| crystal | case | method | remark | result |
|---|---|---|---|---|
| gaseous Zn(O2CH)2 | name: bis(formato)zinc | G0W0@ωB97X-D3(BJ)//ωB97X-D3(BJ) | not checked against measurements | binding energy of occupied level 14 counted down from the HOMO, degenerate levels counted once 31.0 eV; binding energy of occupied level 15 counted down from the HOMO, degenerate levels counted once 34.0 eV |
| gaseous BCl2(OEt) | name: dichloro(ethoxy)borane | G0W0@ωB97X-D3(BJ)//ωB97X-D3(BJ) | not checked against measurements | binding energy of occupied level 14 counted down from the HOMO, degenerate levels counted once 21.6 eV; binding energy of occupied level 15 counted down from the HOMO, degenerate levels counted once 25.0 eV; binding energy of occupied level 16 counted down from the HOMO, degenerate levels counted once 25.4 eV; binding energy of occupied level 17 counted down from the HOMO, degenerate levels counted once 26.2 eV; binding energy of occupied level 18 counted down from the HOMO, degenerate levels counted once 32.6 eV |
| gaseous GaCl3(NCMe) | name: (acetonitrile)trichlorogallium | G0W0@ωB97X-D3(BJ)//ωB97X-D3(BJ) | not checked against measurements | binding energy of occupied level 14 counted down from the HOMO, degenerate levels counted once 27.2 eV; binding energy of occupied level 15 counted down from the HOMO, degenerate levels counted once 31.0 eV |
| gaseous B(tBu)Cl2 | name: (tert-butyl)dichloroborane | G0W0@ωB97X-D3(BJ)//ωB97X-D3(BJ) | not checked against measurements | binding energy of occupied level 14 counted down from the HOMO, degenerate levels counted once 22.5 eV; binding energy of occupied level 15 counted down from the HOMO, degenerate levels counted once 25.3 eV; binding energy of occupied level 16 counted down from the HOMO, degenerate levels counted once 25.5 eV; binding energy of occupied level 17 counted down from the HOMO, degenerate levels counted once 26.4 eV |
| gaseous GaMe2(iPr-amd) | name: (N,N'-diisopropylacetamidinato)dimethylgallium | G0W0@ωB97X-D3(BJ)//ωB97X-D3(BJ) | not checked against measurements | binding energy of occupied level 14 counted down from the HOMO, degenerate levels counted once 14.7 eV; binding energy of occupied level 15 counted down from the HOMO, degenerate levels counted once 15.3 eV; binding energy of occupied level 16 counted down from the HOMO, degenerate levels counted once 16.3 eV; binding energy of occupied level 17 counted down from the HOMO, degenerate levels counted once 16.8 eV; binding energy of occupied level 18 counted down from the HOMO, degenerate levels counted once 17.5 eV; binding energy of occupied level 19 counted down from the HOMO, degenerate levels counted once 18.8 eV |
| gaseous ZnCl2(py) | name: dichloro(pyridine)zinc | G0W0@ωB97X-D3(BJ)//ωB97X-D3(BJ) | not checked against measurements | binding energy of occupied level 14 counted down from the HOMO, degenerate levels counted once 17.1 eV; binding energy of occupied level 15 counted down from the HOMO, degenerate levels counted once 17.2 eV; binding energy of occupied level 16 counted down from the HOMO, degenerate levels counted once 17.4 eV; binding energy of occupied level 17 counted down from the HOMO, degenerate levels counted once 17.5 eV; binding energy of occupied level 18 counted down from the HOMO, degenerate levels counted once 19.0 eV; binding energy of occupied level 19 counted down from the HOMO, degenerate levels counted once 21.7 eV |
| gaseous ZnMe(NSi2H6) | name: (disilylamido)(methyl)zinc | G0W0@ωB97X-D3(BJ)//ωB97X-D3(BJ) | not checked against measurements | binding energy of occupied level 14 counted down from the HOMO, degenerate levels counted once 18.4 eV; binding energy of occupied level 15 counted down from the HOMO, degenerate levels counted once 22.2 eV; binding energy of occupied level 16 counted down from the HOMO, degenerate levels counted once 25.1 eV |
| gaseous AsMe2(OiPr) | name: isopropoxydimethylarsine | G0W0@ωB97X-D3(BJ)//ωB97X-D3(BJ) | not checked against measurements | binding energy of occupied level 14 counted down from the HOMO, degenerate levels counted once 22.3 eV; binding energy of occupied level 15 counted down from the HOMO, degenerate levels counted once 23.2 eV; binding energy of occupied level 16 counted down from the HOMO, degenerate levels counted once 24.5 eV; binding energy of occupied level 17 counted down from the HOMO, degenerate levels counted once 30.3 eV |
| gaseous AlH2(OSiMe3) | name: dihydrido(trimethylsiloxo)aluminium | G0W0@ωB97X-D3(BJ)//ωB97X-D3(BJ) | not checked against measurements | binding energy of occupied level 14 counted down from the HOMO, degenerate levels counted once 22.9 eV; binding energy of occupied level 15 counted down from the HOMO, degenerate levels counted once 29.6 eV |